DFT results

When Au_Co (site 3 of 5) in RhCo2 (space group P-6m2) (Au doping level: 12.5%) is calculated with GGA-PBE, the a-axis length is 2.662 Å, the unit-cell parameter c is 25.39 Å, the ⟨dNN⟩ (dopant site, 12-fold coordination) is 2.774 Å and the lattice volume change on a per-atom basis is 5.315 %.
When GeSi2C2Sn(11-20) surface (space group P3m1) (3.5 Å thick layer) is calculated with GGA-PBE, the E_vac − E_VBM is 4.58 eV.